Simulation summary

Crystal	Space group	System	Theory	Result
Ni₄TiGeO₈	No. 216	-	PBE+U	unit-cell parameter a 8.365 Å
Pd₂Au₂In₃Sn	No. 38	-	MACE-MPA-0 (machine-learned potential)	incompressibility 70 GPa
YAlO₃	No. 167	-	HSE06@PBE	theoretical Eg^dir 7.077 eV
orthorhombic SiS₂	-	+2.4% biaxial strain in the (001) plane	PBE+D3(BJ)	electron effective mass 0.93 m0